Calculated properties

When Zn-site-doped ZnO (P63mc, [P]/([P]+[Zn]) = 2.78%, N_P = 1.2×10²¹ cm⁻³) (periodic array of neutral dopants, at the undoped r2SCAN lattice, site symmetry m, no spin-orbit coupling) is calculated with r2SCAN (remark: not checked against measurements; another form is close in energy, and other methods may prefer it), the energy shift on doping of the lowest component of the split conduction band minimum is -0.966 eV, the CB-edge spectral weight in the lowest split level is 21 %, the ΔE_C on doping, 2nd-lowest sublevel of the split edge is 0.291 eV and the spectral weight (split conduction band edge, 2nd-lowest level) is 71 %.
When Os-substituted 2H-MoSe₂ (P63/mmc, 4.17% of Mo replaced, N_Os = 6.7×10²⁰ cm⁻³) (bulk layered crystal, periodic array of neutral dopants, at the undoped r2SCAN+rVV10 lattice, site symmetry mm2, no spin-orbit coupling) is calculated with HSE06 on r2SCAN+rVV10 geometries (remark: not checked against measurements; another form is close in energy, and other methods may prefer it), the energy shift on doping of the lowest component of the split conduction band minimum is -0.090 eV, the CB-edge spectral weight in the lowest split level is 51 %, the ΔE_C on doping, 2nd-lowest sublevel of the split edge is 0.012 eV, the spectral weight (split conduction band edge, 2nd-lowest level) is 28 %, the dopant-induced energy shift of the third-lowest level arising from conduction-band-edge splitting is 0.079 eV and the third-lowest split CB-edge level spectral weight is 7 %.
When germanium-doped c-SrTiO₃ (Pm-3m) (Ge on 6.25% of Ti sites, 1.0×10²¹ Ge atoms per cm³) (periodic array of neutral dopants, at the undoped r2SCAN lattice, no spin-orbit coupling) is calculated with TASK on r2SCAN geometries (remark: not checked against measurements), the energy shift on doping of the lowest component of the split conduction band minimum is 0.033 eV, the CB-edge spectral weight in the lowest split level is 79 %, the ΔE_C on doping, 2nd-lowest sublevel of the split edge is 0.243 eV and the spectral weight (split conduction band edge, 2nd-lowest level) is 15 %.
When Re-doped InGaZnO₄ (R3m, 11.1% of Zn sites substituted, 1.4×10²¹ cm⁻³) (crystal with Ga and Zn in separate layers, periodic array of neutral dopants, at the undoped r2SCAN lattice, site symmetry 1, no spin-orbit coupling) is calculated with LAK on r2SCAN geometries (remark: not checked against measurements; another form is close in energy, and other methods may prefer it), the shift of the lowest majority-spin component of the split CBM relative to the undoped CBM is -0.457 eV, the lowest majority-spin CBM sublevel spectral weight is 46 %, the doping-induced shift of the second-lowest sublevel of the split conduction band edge (majority spin) is 0.283 eV and the SW of the second-lowest conduction-band-edge sublevel, majority spin is 52 %.